## CoLa2Ni3P4 (space group P-4m2, tetragonal)
DFT (r2SCAN) results
plasma frequency: 3.28 eV
root-mean-square Fermi velocity: 4.93 ×10⁵ m/s
resistivity–mean free path product (ρλ): 24.5 ×10⁻¹⁶ Ω m²
minimum unscreened plasma frequency: 2.45 eV
largest principal value of ω_p: 3.63 eV
resistivity × MFP along the best axis: 20.1 ×10⁻¹⁶ Ω m²

## As2NiRhSr (space group I-4m2, tetragonal)
DFT (r2SCAN) results
spectral width of the hyperbolic regime: 0.00 eV
average interband dielectric loss factor ε″ over the 800–2500 nm band: 24